DFT results

Q: What does PBEsol on HSE06 geometries give for Ga on Zn's site next to N on O's site in InGaZnO4 (P2/m) (Ga and Zn ordered in rows, charge +1, spin 1/2, on the O site with 2 Ga and 2 Zn at a mean 2.03 Å, about Cs symmetry, nucleus: Ga with 4 O at 1.87 to 2.17 Å and 1 N at 1.96 Å, 1.96 Å from the atom with the most spin, mean of 2 alike)?
A: The ⁶⁹Ga quadrupolar coupling constant CQ is 12.5 MHz and the net spin within the atom's Voronoi cell is -0.006 electrons.

Task: estimate the r2SCAN+rVV10 result for the reaction O-[C5H13O2Si]* + MoF6 → O-MoF5* + [C5H13O2Si]F at a full inhibitor layer of trimethoxy(propyl)silane (bound by Si(nPr)(OMe)3 + H* → SiC5H13O2* + CH4O; 2.8 per nm²), less one molecule per cell, on amorphous SiO₂ surface with an OH density of 4.1 nm⁻² (A = 1.45 nm² per cell) (remark: not checked against measurements; one patch of a glass that a learned potential made; the separated products may be too high; the slab has a lower form).
Answer: reaction energy between isolated reactants and isolated products 0.00 eV